Simulation summary

Zr2VB4 [Immm] was studied in HSEsol, where its density of states within about 0.2 eV of the Fermi level equals 0.348 states/eV per atom.
Within DFT (PBEsol), Na2HgSe2 [I4/mmm] ((001) plane strained biaxially by -0.8%) (remark: without LO-TO splitting) is found to have a top optical phonon of 257 cm⁻¹.